Crystal, Space group, Case, Method, Remark, ΔEf [eV/atom], experiment
Pt4Se5STe2, -, 2D form, PBE+D3(BJ), -, -0.27, -
LiH, "Fm-3m, cubic", -, rSCAN, -, -0.47, "formation enthalpy = -21.61 kcal/mol (rock-salt, 298 K)"
β-BiI, "C2/m, monoclinic", -, MACE-MPA-0+D3(BJ) (machine-learned potential), -, -0.54, formation enthalpy = -13.33 kcal/mol (298 K)
Ti4Ni4SnGeSi2, "Pm, monoclinic", -, GGA-PBEsol, -, -0.72, -
Zn3Pb, "Pm-3m, cubic", -, r²SCAN, doubtful: it includes the strain energy of another functional's geometry, 0.27, -
Co3PtSi4, "R3, rhombohedral", -, GGA-PBEsol, -, -0.61, -
Ti2N2FBr, Pmm2, -, PBE+D3(BJ), -, -1.84, -
CuIn4, Ccce, -, GGA-PBEsol, -, 0.01, -
Al4P3As, "R3m, rhombohedral", -, PBE+D3, doubtful: it includes the strain energy of another functional's geometry, -0.62, -
Pt8GeSi7, Pm, -, PET-OMat-S (machine-learned potential), -, -0.64, -
WMo3Se3S3Te2, "Pm, monoclinic", -, optB88-vdW, -, -0.65, -
SnGe4SiN8, Pm, -, PBEsol+D3, doubtful: it includes the strain energy of another functional's geometry, -0.25, -
Ag2PdSn, "Pmn2_1, orthorhombic", -, PET-MAD-S 1.6 (machine-learned potential), -, -0.15, -
Zr5C2N3, R-3m, -, GGA-PBEsol, -, -1.57, -
MoReS4, "Cm, monoclinic", -, PBE+D3(BJ), -, -0.72, -
SnSiGe2O8, "Immm, orthorhombic", -, optB88-vdW, -, -2.05, -
HfSnTeSSe2, -, 2D form, GGA-PBE, -, -0.74, -
Ga2TeSe, "P3m1, trigonal", -, PBEsol+D3(BJ), -, -0.37, -
Ga4AlP5, I-4, -, GGA-PBEsol, doubtful: it includes the strain energy of another functional's geometry, -0.42, -
MgCd3SSe3, "R3m, rhombohedral", -, RPBE, doubtful: it includes the strain energy of another functional's geometry, -0.75, -
Cs2HfCl6, Fm-3m, -, LDA, doubtful: it includes the strain energy of another functional's geometry, -2.24, -
SnGeSi2O8, "Imm2, orthorhombic", -, GGA-PBEsol, -, -2.20, -
YScGa2O6, R3, -, GGA-PBEsol, -, -2.70, -
LiGaSeS, "Cm, monoclinic", -, PBE+D3, -, -0.96, -